First-principles data

PBEsol ΔSCF on r²SCAN+rVV10 geometries predicts that a Cl atom (bonded to Si, and to Ti of the surface) of intact adsorbed Si2Cl6 on bare (101) surface of anatase TiO2 (surface coverage 0.86 nm⁻²) (remark: its lab check passed, but had no case like this; at best metastable, as a reacted form is lower) has a core-level Cl 2p3/2 binding energy (from the vacuum level of the adsorbate-free surface, calibrated to one measured line) of 205.85 eV.